Pt2Al3 (space group P-3m1), stoichiometric crystal by PBEsol + transition-state theory with r2SCAN vibrations (remark: the same calculation in r2SCAN missed its lab check on diffusion in compounds; a lower path may exist) -> Ea of Pt net-transport diffusivity (not tracer) at 300 °C, ⊥ c 3.40 eV, log10 of the mass-transport (not tracer) diffusion coefficient of Pt in cm²/s at 100 °C in the basal plane -46.6, log10 of the mass-transport (not tracer) diffusion coefficient of Pt in cm²/s at 300 °C in the basal plane -30.5, log10 of the mass-transport (not tracer) diffusion coefficient of Pt in cm²/s at 400 °C in the basal plane -26.1
Pt2Si (space group I4/mmm), 0.2 at.% excess Pt by r2SCAN + transition-state theory with r2SCAN vibrations (remark: this method missed its lab check on diffusion in compounds; a lower path may exist) -> Ea of Pt net-transport diffusivity (not tracer) at 300 °C, ∥ c 3.29 eV, log₁₀ of the c-axis Pt diffusivity for net mass transport (not the tracer diffusivity) in cm²/s at 100 °C -43.1, log₁₀ of the c-axis Pt diffusivity for net mass transport (not the tracer diffusivity) in cm²/s at 300 °C -27.6, log₁₀ of the c-axis Pt diffusivity for net mass transport (not the tracer diffusivity) in cm²/s at 400 °C -23.3, D0,c(Pt), net-transport diffusivity, not tracer 20 cm²/s, activation volume for net-transport (non-tracer) diffusion of Pt along the c axis 0.07 atomic volumes